Computed values

rev-vdW-DF2 gives BOC(CH3)(CHC(CH3)(O))_ad → acac_ad + B_ad on platinum (111) (acac: acetylacetonate) a B-O distance in the transition state (breaking bond) of 2.37 Å, a magnitude of the transition state's imaginary frequency (rigid slab) of 65 cm-1, a net Bader charge on the adsorbate in the transition state of 0.59 e and a zero-point correction to the forward barrier of -0.05 eV.